First-principles data

MgZn$_3$Se$_2$Te$_2$ in Cmm2 by DFT (PBEsol) -> E$_f$ -0.62 eV per atom
manganese hexafluorotitanate (MnTiF$_6$) in Fm$\bar{3}$m, (001) surface, 15.8 Å film by DFT (PBEsol) -> surface formation energy 0.25 J/m²
HfZr$_5$C$_2$P$_2$ in Amm2 by PET-OMAD-S (machine-learned potential) -> polycrystalline shear modulus in the Voigt-Reuss-Hill approximation 99.04 GPa, E$_{VRH}$ 245.4 GPa, frequency of the highest optical mode at Γ in the computed cell 618.2 cm^-1, ΔH$_{mix}$ relative to Zr$_3$CP (Cmcm) and Hf$_3$CP (Cmcm) -9.562 meV per atom, Poisson's ratio (Voigt–Reuss–Hill average) 0.239, longitudinal sound speed in the polycrystalline material 6.226 km s⁻¹
Sc$_2$InAl$_2$N$_5$ in Imm2, neutral aluminum vacancy (site 2 of 2), 50-atom cell by r2SCAN+D3(BJ)-ATM (remark: doubtful: the moment doesn't fit the electron count, so bands are partly filled on this k-mesh) -> net spin magnetisation per cell 2.846 μ_B, largest on-site spin moment 0.508 μ_B
PdAu$_2$Zn$_6$ in C2/m, (100) surface, 8.3 Å film by DFT-LDA -> E$_{vac}$ − E$_F$ 4.54 eV
Ag$_2$HgSiS$_3$Se in Cm, (010) surface, 11.8 Å film by r2SCAN meta-GGA -> conduction band minimum below the vacuum level 4.87 eV
Cs$_2$SrSn$_2$S$_4$ in C2/m by PET-OMat-S (machine-learned potential) -> K$_0$ 19 GPa
CoAl$_2$Si$_2$ in C2/m by HSE06 hybrid DFT -> theoretical E$_{gap}$ 0.00 eV
B$_6$P$_5$As in Cm, selenium-for-phosphorus substitution (site 2 of 5), 1 in 10 by HSE06 hybrid DFT -> theoretical widest gap in the density of states around E$_F$ 1.522 eV, theoretical energy gap between occupied and unoccupied states 0.000 eV
MnFe$_3$Co in Cm, (010) surface, 3.9 Å film by DFT (PBEsol) -> E$_{vac}$ − E$_F$ 4.89 eV
MnNi$_5$ in P$\bar{6}$2m, (10$\bar{1}$0) surface, 14.8 Å film by r2SCAN meta-GGA -> surface formation energy 2.49 J/m²
Ba$_2$SrMg in P4/mmm, (110) surface, 15.3 Å film by MS0 (remark: doubtful: the differences between the cells may be largely numerical noise or rounding) -> E$_{vac}$ − E$_F$ 2.48 eV
Hf$_2$Nb$_2$CN$_2$ in Imm2 by PBEsol+DMFT -> largest lasting magnetic moment of any d shell in the paramagnetic regime 0.108 μ_B, maximum short-time (τ = 0) d-shell moment 1.682 μ_B
Si$_4$C in C2/m by DFT-LDA -> mean density of states in a window of roughly ±0.4 eV centred on E$_F$ 0.146 states/eV per atom
BaAuO$_2$ in P6$_3$/mmc, (11$\bar{2}$0) surface, 10.5 Å film by mTASK -> E$_{vac}$ − E$_F$ 4.08 eV
Ga$_3$Al$_4$N$_7$ in R$\bar{3}$m, zinc-for-aluminum substitution (site 2 of 2), 6.25% Zn by r2SCAN meta-GGA -> length of lattice vector a 2.917 Å, lattice constant c 50.07 Å, average distance from the impurity site to the 6 nearest atoms 2.114 Å, relative change in volume per atom 0.668 %